DFT results

PtSn2NbTe7Se in Pm, -0.75% uniaxial strain along [001] / DFT-r2SCAN / electronic density of states near the Fermi level (within about 0.4 eV) 0.495 states/eV per atom